## HgSbSe2 (P3m1)
PBE results
mean density of states in a window of roughly ±0.2 eV centred on EF: 0.626 states/eV per atom
mean magnitude of the group velocity on the Fermi surface: 2.602 10⁵ m/s

## cubic BaPbO3 (Pm-3m)
PBEsol results
mean density of states in a window of roughly ±0.2 eV centred on EF: 0.353 states/eV per atom

## rock-salt VN (Fm-3m)
PBEsol results
mean density of states in a window of roughly ±0.2 eV centred on EF: 0.835 states/eV per atom

## PdAl (R-3m)
r2SCAN results
mean density of states in a window of roughly ±0.2 eV centred on EF: 0.265 states/eV per atom
mean magnitude of the group velocity on the Fermi surface: 10.12 10⁵ m/s
shear modulus (VRH average): 58.06 GPa
polycrystalline Young's modulus (Hill): 155.1 GPa
C11: 225.8 GPa
C12: 113.3 GPa

## LiMg (P-6m2)
PBEsol results
mean density of states in a window of roughly ±0.2 eV centred on EF: 0.482 states/eV per atom
mean magnitude of the group velocity on the Fermi surface: 8.196 10⁵ m/s

## HfZr3C4 (P4/mmm), +1% biaxial strain in the (001) plane
r2SCAN results
mean density of states in a window of roughly ±0.2 eV centred on EF: 0.127 states/eV per atom

## Fe2Co3Ni3 (P4mm), -3% biaxial strain in the (001) plane
PBEsol results
mean density of states in a window of roughly ±0.2 eV centred on EF: 0.871 states/eV per atom
spin polarization near the Fermi level: -46.89 %
max. atomic spin moment ms: 2.647 μB
total energy per atom referenced to zero strain: 17.67 meV atom⁻¹
average in-plane normal stress (+ tensile, − compressive): -8.817 GPa

## CeZrNi4 (F-43m), +1% uniaxial strain along [111]
LDA results
mean density of states in a window of roughly ±0.2 eV centred on EF: 1.486 states/eV per atom
total energy per atom referenced to zero strain: 0.750 meV atom⁻¹
σ (uniaxial, tension positive): 1.839 GPa